Simulation summary

DFT (PBEsol) run on Ga8Al4As2BiSb9 (Cm), distant dopant pair finished: pair interaction energy (negative = attractive) = -0.085 eV
PET-OMat-S (machine-learned potential) run on Ti11SbAl4C8 (Pm), closely spaced dopants finished: pair interaction energy (negative = attractive) = 0.072 eV
HSE06 hybrid DFT run on Ca5LaAg4Ga2 (I4mm), distant dopant pair (remark: doubtful: it includes the strain energy of another functional's geometry) finished: pair interaction energy (negative = attractive) = -0.366 eV
HSE06 hybrid DFT run on Ti8MoSi3C3 (P1), closely spaced dopants (remark: doubtful: it includes the strain energy of another functional's geometry) finished: pair interaction energy (negative = attractive) = 0.039 eV